Calculated properties

Within SevenNet-l3i5 (machine-learned potential), rhombohedral ScTi$_3$Ni$_8$ (R3m) is found to have a bulk modulus of 163 GPa. Within DFT-PBEsol, hexagonal Pd$_3$Cd (P6$_3$/mmc) is found to have a bulk modulus of 166 GPa. La2PbO5 (Pbam) was studied in DFT-r2SCAN, where its bulk modulus equals 145 GPa. trigonal Ag$_2$Cu$_2$Al (P3m1) was studied in PET-MAD-S 1.6 (machine-learned potential), where its bulk modulus equals 107 GPa. Within SevenNet-0 (machine-learned potential), CaLa2RhS5O (P1) is found to have a bulk modulus of 59 GPa. orthorhombic SrCaScAg$_4$Ge$_3$ (I2$_1$2$_1$2$_1$) was studied in PET-MAD-S 1.6 (machine-learned potential), where its bulk modulus equals 65 GPa. Within DFT-PBEsol, tetragonal Mg$_3$AgCu$_2$ (P4/mmm) is found to have a bulk modulus of 75 GPa. Within DFT-PBEsol, rhombohedral Y$_4$CuZn$_2$Ga (R$\bar{3}$m) is found to have a bulk modulus of 71 GPa. tetragonal Y$_4$ScSe$_4$ (I4/m) was studied in SevenNet-l3i5 (machine-learned potential), where its bulk modulus equals 71 GPa. tetragonal Cr$_3$B$_2$ (P4/mbm) was studied in SevenNet-l3i5 (machine-learned potential), where its bulk modulus equals 300 GPa. Cr12Ga2Sn (I4/m) was studied in DFT-PBEsol, where its bulk modulus equals 237 GPa. Ti6Al2PN (C2/m) was studied in DFT-r2SCAN, where its bulk modulus equals 136 GPa. hexagonal Hf$_2$N$_2$Se (P6$_3$/mmc) was studied in PET-OMat-S (machine-learned potential), where its bulk modulus equals 163 GPa. WPd4Au (Pmmm) was studied in EAM (force field), where its bulk modulus equals 180 GPa. Ti5MoRu4 (P4/mmm) was studied in DFT-PBEsol, where its bulk modulus equals 222 GPa. Within DFT-PBEsol, tetragonal ScZrRuIn (P4mm) is found to have a bulk modulus of 116 GPa.